Task: estimate the optB88-vdW//rev-vdW-DF2 result for the reaction NH3* → NH2* + H* on Ru(0001) precovered with 5.9 C2H5 per nm² (1.02 nm² cell) (remark: the same calculation in rev-vdW-DF2 missed its lab check on clean surfaces' barriers).
Answer: activation barrier from the adsorbed reactant 1.18 eV, reverse activation barrier from the separately adsorbed products 1.35 eV, energy of the transition state relative to the gas-phase reactant 0.71 eV and energy of the transition state less that on the clean surface, both relative to the gas 0.61 eV

Task: estimate the optB88-vdW//rev-vdW-DF2 result for O2(a) → 2 O(a) over Rh(100) (remark: the same calculation in rev-vdW-DF2 missed its lab check; it probably has a faster way to split; the saddle is mainly another motion than the bond's breaking).
Answer: activation barrier from the adsorbed reactant 0.04 eV and energy of the transition state relative to the gas-phase reactant -1.92 eV